1. α-cristobalite SiO2(101) with 4.9 single silanols per nm², reaction O-H* + SiMe3(NMe2) → O-SiMe3* + HNMe2 (SiMe3(NMe2) = (dimethylamino)trimethylsilane), 1.63 nm² cell, gas at 10 Pa: transition-state theory on r²SCAN+rVV10 (remark: this method missed its lab check on sticking probabilities) Arrhenius activation energy of the reaction from the adsorbed state (250 °C) 0.66 eV, log10 of the prefactor of the reaction from the adsorbed state in s⁻¹ (250 °C) 11.4, log10 of the rate constant of the reaction from the adsorbed state in s⁻¹ (250 °C) 5.0, log10 of the reverse rate constant in s⁻¹ (250 °C) 3.1, log10 of the reaction probability per collision (250 °C) -4.0
2. β-Si3N4(0001) with 6.0 OH/nm² and 6.0 NH/nm², reaction O-H* + Hf(NO3)4 → O-Hf(NO3)3* + HNO3, 1.50 nm² cell, gas at 10 Pa: transition-state theory on optB88-vdW//r²SCAN+rVV10 (remark: r2SCAN+rVV10 missed its lab check on sticking probabilities; includes a surface proton's move; the slab has a lower form) Arrhenius activation energy of the reaction from the adsorbed state (250 °C) 1.01 eV, log10 of the rate constant of the reaction from the adsorbed state in s⁻¹ (250 °C) 2.4
3. Ru(0001)-(2×2)-O (0.25 ML, hcp sites), reaction BuSH → SBu* + H* (by S-H scission, on the surface's metal atoms; BuSH = butanethiol), 1.01 nm² cell, gas at 10 Pa: transition-state theory on r²SCAN+rVV10 (remark: this method missed its lab check on sticking probabilities; with estimated vibrations) Arrhenius activation energy of the reaction from the adsorbed state (250 °C) 0.43 eV, log10 of the prefactor of the reaction from the adsorbed state in s⁻¹ (250 °C) 13.1, log10 of the rate constant of the reaction from the adsorbed state in s⁻¹ (250 °C) 8.9, log10 of the reverse rate constant in s⁻¹ (250 °C) 1.7, log10 of the reaction probability per collision (250 °C) 0.0
4. amorphous Al2O3 surface with an OH density of 7.2 nm⁻², reaction Mo(cht)(CO)3 → Mo(cht)(CO)2* + CO (Mo(cht)(CO)3 = tricarbonyl(cycloheptatriene)molybdenum) at a full inhibitor layer of bis(dimethylamino)dimethylsilane (bound by SiMe2(NMe2)2 + H* → SiC4H12N* + C2H7N; 1.8 per nm²), less one molecule per cell,, 1.11 nm² cell, gas at 10 Pa: transition-state theory on HSE06-D3(BJ)//r²SCAN+rVV10 (remark: not checked against measurements; one patch of a glass that a learned potential made; the slab has a lower form; with estimated vibrations) Arrhenius activation energy of the reaction from the adsorbed state (250 °C) 1.59 eV, log10 of the rate constant of the reaction from the adsorbed state in s⁻¹ (250 °C) -2.2, log10 of the reverse rate constant in s⁻¹ (250 °C) 6.7, log10 of the reaction probability per collision (250 °C) -11.1